Mo(C₆H₆)₂ on NH/Mo(110) at a precoverage of 4.6 NH/nm², periodic surface cell of 1.75 square nanometres by RPBE//rev-vdW-DF2 (remark: the same calculation in rev-vdW-DF2 missed its lab check on clean surfaces) → adsorption energy E_ads (negative = bound) 0.56 eV, ΔΔE_ads vs. clean surface (positive = weaker binding) 0.73 eV
Si(100)-(2×1), with one H on each dimer atom, reaction Si-H* + SiH3Cl → Si-Cl* + SiH4, 1.18 nm² cell, gas at 10 Pa by transition-state theory on r2SCAN+rVV10 (remark: this method missed its lab check on sticking probabilities) → Arrhenius parameter Ea for the rate constant from the adsorbed state at 250 °C 1.69 eV, log10 of the first-order pre-exponential factor for reaction of the adsorbed species in s⁻¹ at 250 °C 12.8, log10 of the forward rate constant from the adsorbed state (s⁻¹) at 250 °C -3.5, log kb (base 10, backward reaction, s⁻¹) at 250 °C -4.3, decadic logarithm of the reaction probability per incident molecule at 250 °C -17.4
amorphous In-Ga oxide (In:Ga = 1:1), Ga atom (bonded to 5 O; to 4 O without the defect; 3.70 Å from the defect) at an O vacancy (charge +2; the missing O was bonded to 2 In and 1 Ga; nearest metals In at 2.1 Å, In at 2.4 Å, Ga at 2.6 Å, Ga at 3.6 Å and In at 3.7 Å) by DFT (r2SCAN) (remark: such values missed their lab check; a learned potential made the glass; includes a lasting rearrangement of the glass) → nuclear quadrupole coupling constant C_Q of ⁷¹Ga 20.0 MHz, asymmetry parameter η of the electric field gradient tensor 0.49
a free-standing (112) film of 8 cation layers cut from anatase (I41/amd) TiO2, bare by one-shot HSE06 on r2SCAN+rVV10 orbitals and geometries (remark: not checked against measurements; one-shot gaps come out too wide in this compound; the k-mesh can miss a band edge) → electron affinity referenced to the mean vacuum level of the two surfaces 4.71 eV, theoretical band gap (counting any surface states) 4.15 eV
bare Ru(0001), inhibitor layer of CF3COOH (bound by CF3COOH → C2O2F3* + ½ H2), 1.57 nm² cell, 0.6 molecules per nm² by r2SCAN+rVV10 → θ_vdW 0.12, diameter of the widest gap between adsorbed molecules 10.9 Å, mean z_top of the molecules above the surface 4.7 Å
LuPb₃ (space group Pm3̄m), structure optimized with r2SCAN by r2SCAN + Boltzmann transport with a constant relaxation time (remark: this method missed its lab check on Hall coefficients for a constant mean free path) → ordinary low-field Hall coefficient RH at 295 K (negative for electrons) 1.00 ×10⁻¹⁰ m³/C
gas-phase ion-pair formation e⁻ + SiEt(NMe2)2 → Si(NMe2)2⁺ + C2H5⁻ + e⁻ by PBE0-D3(BJ)//ωB97X-D3(BJ) (remark: not checked against measurements) → thermochemical threshold at 0 K 9.39 eV
4H-SiC, V_Si–Ti_Si pair, 4H polytype, charge -2, spin 1, on the hexagonal site of Si and the quasi-cubic site of Si, about Cs symmetry, nucleus: C with 3 Si at 1.83 Å, with the most spin, mean of 2 alike by PBEsol on HSE06 geometries → ¹³C Fermi contact term a 49.0 MHz, dipolar part of the ¹³C hyperfine interaction, (A∥ − A_iso)/2 20.6 MHz, integrated spin magnetization in the atom's Voronoi volume 0.482 electrons
amorphous InGaZnO4 with 6.9 OH per nm², C atom (bonded to H and 2 C, and to In of the surface) of intact adsorbed MgCp2, coverage 0.86 per nm² by r2SCAN on r2SCAN+rVV10 geometries (remark: one small patch, and a learned potential made the glass; the surface is metastable, as it has a lower form; partly dissociated, with a bond stretched by over 18%; a bond of the surface opens) → ground-state QTAIM charge of C -0.29 e, net Bader charge of the core-ionized carbon atom, core-hole charge included -1.27 e, adsorbate's uptake of Bader electrons in response to core ionisation (overstates the charge transfer) 0.28
a-SiO₂ with an OH site density of 4.1 sites/nm², tetrakis(tert-butoxo)hafnium adsorbed on a full inhibitor layer of trimethoxy(propyl)silane (bound by Si(nPr)(OMe)3 + H* → SiC5H13O2* + CH4O; 2.8 per nm²), 1.45 nm² supercell, gas pressure 10 Pa by transition-state theory on rev-vdW-DF2//r2SCAN+rVV10 (remark: not checked against measurements; one patch of a glass that a learned potential made; the slab has a lower form; with estimated vibrations) → log10 of the equilibrium fractional coverage by the intact molecule at 250 °C, ignoring reactions -10.3
the gas-phase dissociation Te(SiH3) → Te + SiH3 by ωB97M-V//ωB97X-D3(BJ) (remark: not checked against measurements) → bond dissociation energy D_0 2.69 eV
zinc-blende InAs (space group F-43m), Sc on In's site, neutral, 1e20 defects/cm³ by HSE06 (partly with r2SCAN force constants) + T-matrix and Boltzmann transport (remark: the same calculation in r2SCAN missed its lab check) → avg. phonon-defect scattering rate (ΔIFC only, f = 0.5 THz) 0.11 ns⁻¹, avg. phonon-defect scattering rate (ΔIFC only, f = 1 THz) 3.2 ns⁻¹, avg. phonon-defect scattering rate (ΔIFC only, f = 1.5 THz) 29 ns⁻¹, avg. phonon-defect scattering rate (ΔIFC only, f = 2 THz) 20 ns⁻¹
polar orthorhombic (Pca21) Hf0.5Zr0.5O2 with Sn on 6.25% of the cation sites, stress-free, one quasi-random Hf15Zr15Sn2O64 cell, uniform polarization reversal through the tetragonal structure by HSE06 on r2SCAN+rVV10 geometries (remark: not checked against measurements) → ferroelectric switching barrier 53.7 meV per formula unit
gas-phase reaction SiH3(NsBu2) + H2O → SiH2(NsBu2)(OH) + H2 by CCSD(T)//PBE0-D3(BJ) → 298 K reaction enthalpy -98.2 kJ/mol
splitting of chemisorbed SiH₃Br into adsorbed SiH₃ and a bromine adatom on Si-terminated WSi₂(112) with the tetragonal structure by optB88-vdW//rev-vdW-DF2 (remark: the same calculation in rev-vdW-DF2 missed its lab check) → barrier height from the adsorbed reactant to the transition state 0.24 eV, TS energy vs. gas-phase reactant -0.21 eV
•Ge≡Ge3 defect near the GeO₂/Ge(001) interface, 1.5 Å into the Ge from interface 2, total charge 0, reaction: Ge• + H2 → Ge-H + H by LC-ωPBE (remark: one path at one site in one model; the released atom ends up bonded, not free; not checked against measurements) → EIS relative to neutral DB + H₂(g) 0.34 eV, ΔE(∞), reactants and products each at infinite separation 1.41 eV
conversion of H₂O and GeH(GeH₃)₂(SiH₃) to GeH(OH)(GeH₃)₂ and SiH₄ in an aqueous medium, in pure water, 1 M undissociated molecules, continuum solvation only by ωB97M-V/C-PCM//B3LYP-D4 (remark: checked against only a few measurements) → Gibbs free energy of reaction at 25 °C 2.3 kJ/mol
Si(001)/SiO₂/HfO₂ stack, O atom (bonded to 2 Si at 1.62 to 1.69 Å with an angle of 140°; 3.4 Å from the defect's centre; 1.0 Å into the amorphous SiO2 from the Si/SiO2 interface at the channel's upper face) at a Si dangling bond (backed by three Si) (charge -1; 0.2 Å into the Si from the Si/SiO2 interface at the channel's upper face) in a stack by r2SCAN ΔSCF on HSE06 geometries (remark: atoms' shifts narrowly missed their lab check; one small model of the interface) → O 1s core-level shift (CLS) referenced to the same atom in the defect-free cell -0.53 eV
single ruthenium adatom on Cu(111) whose surface layer is a quarter In by RPBE (remark: not checked against measurements; functionals disagree on its spin; the added element's arrangement is assumed) → ΔE_hop, easy direction 0.593 eV, activation energy for adatom exchange with a surface atom 0.732 eV
amorphous In-Ga-Zn oxide (In:Ga:Zn = 4:2:3), metal atom (of those within 4 Å) whose 1s level changes most at an O vacancy (charge +2) by HSE06 ΔSCF on r2SCAN geometries (remark: not checked against measurements; a learned potential made the glass; without the cell's charged background, about 0.2 eV higher per unit of positive charge; some sites include a lasting rearrangement of the glass) → mean In 3d core-level binding-energy shift over 8 In sites (relative to the In mean in the defect-free film) 0.61 eV, minimum In 3d core-level binding-energy shift over 8 In sites (relative to the In mean in the defect-free film) 0.38 eV, In 3d core-level binding energy shift relative to the In average in the defect-free film (maximum over 8 sites where the atom is In) 0.78 eV, In 3d core-level shift (CLS) averaged over the 3 sites with 4 O as bonded neighbours and referenced to the mean In binding energy in the defect-free film 0.71 eV, In 3d core-level shift (CLS) averaged over the 5 sites with 5 O as bonded neighbours and referenced to the mean In binding energy in the defect-free film 0.54 eV
monoclinic (P21/c) ZrO2 with uncompensated vacancies on 1.56% of the O sites, stress-free, Zr32O63 cell by HSE06 on r2SCAN+rVV10 geometries (remark: not checked against measurements) → shift of the highest occupied level from its position in the polar Pca2_1 phase, using anion alignment -0.06 eV, CBM position referenced to the CBM of the polar Pca21 phase, using anion alignment -0.19 eV
amorphous HfO₂ on an amorphous SiO₂ substrate, O atom (bonded to 3 Hf at 2.00 to 2.65 Å; 3.8 Å from the defect's centre; 4.2 Å into the amorphous HfO2 from the interface) at a regular Hf atom (as a self-trapping site) (charge -2; 2.0 Å into the amorphous HfO2 from the interface) in a stack by hybrid DFT (HSE06) (remark: one small model of the interface; includes a wider rearrangement of the stack) → ground-state IAO charge of O -0.79 e
amorphous oxide of In and Ga in the atomic ratio 3:1, O atom (bonded to 3 In and 1 Ga; 3.56 Å from the defect) at interstitial H (charge -1; as a hydroxyl; nearest metals In at 2.7 Å, In at 2.7 Å, In at 2.7 Å, In at 2.8 Å and In at 2.9 Å) by HSE06 on r2SCAN geometries (remark: such values missed their lab check; a learned potential made the glass; it may ionize in a larger cell; metals trap two of the electrons, and in HSE06 such forms are almost never as stable as charge +1) → C_Q(¹⁷O) 3.41 MHz
rutile SnO₂, N_O, most stable configuration of each charge state by hybrid DFT (HSE06) (remark: the supercell may bias an open shell's anisotropy; not checked against measurements) → algebraically smallest eigenvalue of Pij, the elastic dipole tensor, in the 0 charge state (positive if the crystal expands) 2.4 eV, intermediate principal elastic dipole component, charge 0 (sign convention: positive = expansive) 4.1 eV, largest eigenvalue of the defect force-dipole tensor at charge 0 (positive when the defect expands the lattice) 5.2 eV
isolated antimony atom adsorbed on the graphene basal plane, no chemical reaction with the support by r2SCAN+rVV10 (remark: this method missed its lab check) → single-atom adsorption strength relative to the gas-phase atom (higher = more strongly bound) 0.17 eV
reaction RuO4* → RuO3* + O* on Al-terminated RuAl(100) precovered with 16.7 O per nm², periodic surface cell of 1.07 square nanometres by rev-vdW-DF2 (remark: this method missed its lab check on clean surfaces' barriers; the layer has a lower arrangement that the search missed; the surface itself rearranges; the layer rearranges into a lower form than its reference; a reactant or product has no intact minimum; it binds differently on the clean surface) → ΔETS relative to the clean surface (gas-phase reference for both) 3.51 eV
shorted MIM capacitor with a wurtzite AlN(0001) dielectric and Ta(110) electrodes, 8 cation layers, mismatch taken up by straining the bcc Ta, abrupt interfaces, no domain walls by r2SCAN+rVV10 (remark: this method missed its lab check; includes any change in the interface's bonding) → change in electron Schottky barrier height on polarization reversal (P away from minus toward the electrode) -0.67 eV, switching-induced shift of the electron injection barrier, extrapolated to a thick film (P away from minus toward the electrode) -0.65 eV, effective screening length of the electrodes -0.021 Å
VBr⁻ + O dissociation channel of electron attachment to an isolated VOBr molecule by B2GP-PLYP-D3(BJ)//ωB97X-D3(BJ) (remark: not checked against measurements; a ground state's spin is unsure) → thermochemical threshold at 0 K 5.50 eV
product complex for the gas-phase protonolysis reaction Pt(CH₂CHCH₂)₂ + N₂H₄ → Pt(CH₂CHCH₂)(NH₂NH) + CH₃CHCH₂, spin-zero state by r2SCAN-D4//ωB97X-D3(BJ) (remark: not checked against measurements) → 298 K enthalpy referenced to the isolated reactants -12.5 kJ/mol
In-Ga-Zn oxide (amorphous, 2:1:2 metal atomic ratio), 11 O atoms (those within 4 Å of the defect) at an O vacancy (charge +2; the missing O was bonded to 2 In, 1 Ga and 1 Zn; nearest metals Ga at 2.1 Å, Zn at 2.4 Å, In at 2.4 Å, In at 2.6 Å and Ga at 3.2 Å) by DFT (r2SCAN) (remark: not checked against measurements; a learned potential made the glass; without the cell's charged background, about 0.2 eV higher per unit of positive charge) → average initial-state O 1s core-level binding energy shift relative to the same atoms in the defect-free structure 0.26 eV
gas-phase reaction RuO4 + Si(OOH)(OSiH3)3 → RuO3(OOSi(OSiH3)3)(OH), second reactant: a molecular model of a hydroperoxide; surface modeled: silica by ωB97X-D3(BJ) → Hirshfeld charge of Ru in the first reactant 1.07 e, d(H–O) of the reacting bond in the second reactant 0.97 Å, Mayer bond index for the H-O bond that reacts in the second reactant 0.96
Hf₂Si (space group I4/mcm), Hfᵢ by DFT (r2SCAN) (remark: not checked against measurements; a lower path may exist) → migration volume ΔVm along [001] 2.6 Å3, effective attempt frequency from the Vineyard formula, c direction 0.56 THz, unstable-mode frequency (magnitude) at the saddle point for diffusion along [001] 0.5 THz